DFT results

| formula | symmetry | system | theory | remark | activation energy for Al-vacancy-mediated diffusion at equilibrium under Al-rich conditions, referenced to the most stable site [eV] | equilibrium activation energy Q for diffusion via Al vacancies in the Sc-rich limit, measured from its lowest-energy site [eV] |
|---|---|---|---|---|---|---|
| Al₃Sc | Pm3̄m, no. 221 | K in solid solution, rich limits set by the pure elements or spontaneous vacancies, ignoring other compounds | PBEsol on r²SCAN geometries | the same calculation in r2SCAN missed its lab check | 4.53 | 1.74 |